DFT results

spurrite Ca5Si2O8(CO3), B incorporated on the Si sublattice, Wyck. 4e, frac. coords [0.44, 0.22, 0.37]; r2SCAN with HSE06 band edges; no. of unpaired e⁻ (charge +1): 0.00; no. of unpaired e⁻ (charge 0): 1; no. of unpaired e⁻ (charge -1): 0.00
AgCu2PS4 (I-42m, no. 121), Zn incorporated on the Cu sublattice; r2SCAN with HSE06 band edges (remark: further charges may be stable); (+/-) level relative to the valence band maximum: 1.95 eV; (+/-) level's depth below the conduction band minimum: 0.58 eV
Ge4SiS6 (Cc, no. 9); r2SCAN+rVV10; calculated VBM–CBM gap: 1.72 eV
Cd2Ge2As3P(100) surface (C2, no. 5), terminated by half a plane of As, with CdGe beneath, from the bulk band edges; HSE06; valence band maximum below the vacuum level: 5.29 eV